{"compound": "Rh₆AgIn₅(1 3 2) slab", "space_group": "Cmmm", "method": "r²SCAN", "work function φ [eV]": 4.57}
{"compound": "Ag₃Au₇(1 0 0) slab", "space_group": "C2/m", "method": "r²SCAN", "work function φ [eV]": 4.69}
{"compound": "SrRuSi₂", "space_group": "P2₁/m", "method": "r²SCAN+rVV10", "mass density [g/cm^3]": 5.32, "energy relative to competing phases [meV atom⁻¹]": 12, "E_coh [eV per atom]": 5.20, "N(EF) [per eV per atom]": 0.38}
{"compound": "LiBiS₂", "space_group": "R-3m", "method": "an optimally tuned hybrid (PBE-based)", "tuned short-range exact-exchange admixture [%]": 21.0, "Wannier spread Ω of the orbital used for tuning [Å²]": 3.26}
{"compound": "MgWB(0 1 0) slab", "space_group": "Cmcm", "method": "r²SCAN", "work function φ [eV]": 2.60}
{"compound": "Cu₂CdSiTe₃Se(0 1 0) slab", "space_group": "Cm", "method": "r²SCAN+rVV10", "surface energy σ [J/m^2]": 0.64}
{"compound": "PbCu2SiS4", "space_group": "P3221", "method": "HSE", "calculated direct gap Eg^dir [eV]": 2.55}
{"compound": "CaNi₄O₈", "space_group": "R-3m", "method": "r²SCAN+U+rVV10", "E_form [eV per atom]": -1.24}
{"compound": "CaCo₂Si₃", "space_group": "Cmcm", "method": "r²SCAN", "shear modulus [GPa]": 77, "Young modulus [GPa]": 197}
{"compound": "ullmannite-type NiSbSe(1 0 0) slab", "system": "no spin", "method": "r²SCAN+rVV10", "work function φ [eV]": 4.78}
{"compound": "Sc₅HfN₄", "space_group": "C2/m", "method": "r²SCAN+rVV10", "mean atomic volume [A^3/atom]": 13.9}
{"compound": "kesterite Cu₂ZnSnSe₄", "space_group": "I-4", "experiment": "band gap = 1.0 eV (direct), band gap = 1.0 eV (kesterite, approximate value)", "method": "r²SCAN+rVV10", "calculated direct gap Eg^dir [eV]": 0.09, "calculated band gap with SOC [eV]": 0.00}
{"compound": "Sc₁₂MgCo₅", "space_group": "Immm", "method": "r²SCAN", "E_form [eV per atom]": -0.14}
{"compound": "LaMgPd₂Al", "space_group": "P4/nmm", "method": "r²SCAN", "E_form [eV per atom]": -0.78}
{"compound": "MoSeS", "space_group": "P-3m1", "method": "r²SCAN+rVV10", "mass density [g/cm^3]": 5.87, "energy relative to competing phases [meV atom⁻¹]": 16, "E_coh [eV per atom]": 4.78}
{"compound": "ZnMoN2", "space_group": "P63mc", "method": "r²SCAN+rVV10", "bulk modulus [GPa]": 262}
{"compound": "TlPt₂S₃", "space_group": "P-3m1", "method": "evGW0 from r²SCAN", "evGW0 direct band gap [eV]": 1.47}
{"compound": "NaNi₃O₄", "space_group": "P-1", "method": "r²SCAN", "remark": "the magnetic order is undecided", "largest site-resolved magnetic moment [μB]": 1.59, "saturation magnetisation μ_0M_s [T]": 0.16, "absolute DOS spin polarization at EF [%]": 100, "energetic preference for ferromagnetism over the lowest-lying alternative ordering [meV per magnetic atom]": -63}
{"compound": "RbV₃O₈", "space_group": "P2₁/m", "system": "fluorine replacing oxygen (F_O)", "method": "the study of a defect in HSE06 (on r²SCAN's structures)", "HSE06-calculated depth ΔE of the deepest defect level from the closer of Ec and Ev [eV]": 1.05, "EC − ED of the dopant (HSE06) [eV]": 1.05}
{"compound": "melilite-type Ba₂MnSi₂O₇", "system": "ion: Cu, by: interstitial, directions: 1", "method": "r²SCAN (on a learned potential's structures, which DFT didn't relax again where its forces were small, with any size correction from that potential's own relaxations)", "remark": "here with no correction for the supercell's size", "migration energy Em of Cu_i along the easiest route [eV]": 0.637}
{"compound": "D019 Ti3Ga", "space_group": "P63/mmc", "method": "r²SCAN", "crystal elongation from the Wulff construction": 1.04, "flatness of the equilibrium crystal shape": 1, "proportion of the equilibrium particle surface occupied by the dominant facet type [%]": 50.8, "area-averaged γ of the equilibrium crystal shape (ECS) [J/m^2]": 2.09, "formation energy of a 5-nanometer particle [eV per atom]": -0.083, "sphericity of the equilibrium crystal shape": 0.96}
{"compound": "Ba₂GaGeP", "space_group": "P2₁/m", "method": "HSE", "calculated direct gap Eg^dir [eV]": 0.56, "calculated band gap with SOC [eV]": 0.32}
{"compound": "Au₂GeTe₂S(2 0 1) slab", "space_group": "Cmc2₁", "method": "r²SCAN+rVV10", "surface energy σ [J/m^2]": 0.27}
{"compound": "In2GeS", "space_group": "I-42d", "method": "r²SCAN", "bulk modulus [GPa]": 52}
{"compound": "α-GeS", "experiment": "density = 4.24 g/cm³ (orthorhombic), cohesive energy = 715 kJ/mol (heats of formation)", "method": "r²SCAN+rVV10", "mass density [g/cm^3]": 4.12, "energy relative to competing phases [meV atom⁻¹]": 20, "E_coh [eV per atom]": 3.85}
{"compound": "Ag3PS4", "space_group": "Pmn21", "system": "(010) surface", "method": "r²SCAN+rVV10", "surface energy σ [J/m^2]": 0.32}
{"compound": "Li2Sr2Nb3O10", "space_group": "I4/mmm", "system": "(001) surface", "method": "r²SCAN", "surface energy σ [J/m^2]": 0.83}
{"compound": "PrMg₂Ni₉(10-11) slab", "space_group": "R-3m", "method": "r²SCAN", "work function φ [eV]": 3.30}
{"compound": "Y₇In₃O₂", "space_group": "I4/mmm", "method": "r²SCAN+rVV10", "mass density [g/cm^3]": 5.89, "E_coh [eV per atom]": 5.11, "N(EF) [per eV per atom]": 0.428}
{"compound": "Fe₃Ga₂Si₄", "space_group": "Cmcm", "method": "r²SCAN", "magnetic moment [μB/atom]": 0.00}
{"compound": "Cu₂InAlSeS₃", "space_group": "P1", "method": "DD-r²SCANH with spin-orbit coupling", "calculated band-gap energy [eV]": 1.99}
{"compound": "PdGe₃₂Si₃₁", "space_group": "P-43m", "method": "r²SCAN", "bulk modulus [GPa]": 84}